Calculated properties

DFT-PBEsol predicts that atomic Si_ads on the (100) face of copper (space group Fm-3m, #225) (bulk-terminated stepped (9 -1 1) surface, step edge along [011], terrace width 11.4 Å, one Si per 7.6 Å of step length, step site coordinated to 2 Cu at the foot of the step, 2 Cu on the terrace and 1 Cu at the step edge) (remark: not checked against measurements) has a relative energy ΔE with respect to the most favorable terrace site of -0.38 eV.